Calculated properties

formula, case, method, remark, result
gas-phase dissociative electron attachment e⁻ + GeMeF3 → GeF3 + CH3⁻, -, CCSD(T)//ωB97X-D3(BJ), not checked against measurements, thermochemical threshold E_th(0 K) 3.72 eV
"w-Al₀.₆₇Sc₀.₃₃N:(Ti,C) with Ti substituting 2.08% of cations and C substituting 2.08% of anions", "σ = 0, single SQS configuration, Al₃₁Sc₁₆TiCN₄₇", HSE06 on r²SCAN+rVV10 geometries, this method missed its lab check, calculated energy gap (counting any defect levels) 3.92 eV
4H-silicon carbide, "V_Si–Hᵢ pair, 4H polytype, charge -1, C3v symmetry, local vibrational mode: the 3rd highest of 3, mostly of atoms other than the defect's H, in a phonon gap", r2SCAN meta-GGA, "its lab check passed, but had no case like this; the ground state's spin is unsure", mode frequency (harmonic) 658 cm⁻¹; ω_harm (defect H → D) 651 cm⁻¹; wavenumber ν̃ in the harmonic approximation (C-13 rather than C-12 at a site 1.10 Å away from the defect's H) 650 cm⁻¹
gas-phase dissociative ionization e⁻ + Ir(iPr-amd)(CO) → Ir(CO)⁺ + iPr-amd + 2 e⁻, "iPr-amd: N,N'-diisopropylacetamidinato", ωB97M-V//ωB97X-D3(BJ), not checked against measurements, thermochemical threshold E_th(0 K) 12.01 eV
dissociation of adsorbed CH₃CCH into adsorbed CH₂CCH and H on Rh(211), -, rev-vdW-DF2, this method missed its lab check, "E_TS − E_IS, with the adsorbed reactant as initial state 0.57 eV; saddle-point energy with respect to the gaseous reactant -2.53 eV"
"calcium-doped Hf₀.₅Zr₀.₅O₂, monoclinic P21/c polymorph, 6.25% cation-site substitution, 3.12% of O sites vacant as compensation", "epitaxially strained to the (111) plane of the polar phase at +2% biaxial strain, in its own lowest-energy orientation, single Hf₁₅Zr₁₅Ca₂O₆₂ SQS", r²SCAN+rVV10, -, "CN_eff(O) 3.3; d_mean(O), bond length 2.129 Å"
"HCl-exposed hydroxylated m-HfO₂(001) (starting surface 7.6 bridging OH/nm², HCl uptake 7.6 per nm²)", "reaction HCl(g) → HCl(surface, split or whole), cell area 1.05 nm²", r²SCAN+rVV10, not checked against measurements, average reaction energy from zero to this coverage -1.01 eV; mean energy of reaction for raising the coverage from 5.7 per nm² to this value -0.39 eV
N dopant at the O site of amorphous In-Zn-O with cation ratio In:Zn = 1:3, "O site, d(O–Zn) = 1.93, 1.96, 2.19 Å and d(O–In) = 2.17 Å in the defect-free cell", HSE06 hybrid DFT, "a learned potential made the glass; not checked against measurements, and a related check on crystals missed; a single hole may be bound too weakly; one site in one model", effective electron correlation energy (U) -0.25 eV